First-principles data

With r2SCAN meta-GGA, we obtain for NaHf3N4 [P63/mmc] a bulk elastic modulus of 165 GPa.
With r²SCAN+rVV10, we obtain for CdCo2O4 [Fd-3m] a bulk elastic modulus of 216 GPa.
With HSE06, as a correction to r²SCAN+rVV10, we obtain for the PbYCuS3(001) surface [Pnma] an IP (HSE06) of 4.62 eV and a HSE06 electron affinity of the most stable surface of 2.13 eV.
With r²SCAN+rVV10, we obtain for AgCuZnGeTe4 [I-4] a mean atomic volume of 28.4 Å3/atom.